{"formula": "VSi2C3", "sg": "No. 8", "xc": "optB86b-vdW", "net magnetic moment μ [μB per atom]": 0.15}
{"formula": "TlErS2", "sg": "No. 194", "xc": "DFT-PBEsol", "net magnetic moment μ [μB per atom]": 0.73}
{"formula": "CoPtPdCu", "sg": "No. 99", "case": "ferromagnetic alignment", "xc": "AM05", "net magnetic moment μ [μB per atom]": 0.63}
{"formula": "ScPt2Co", "sg": "P4/mmm", "xc": "DFT (LDA)", "net magnetic moment μ [μB per atom]": 0.37}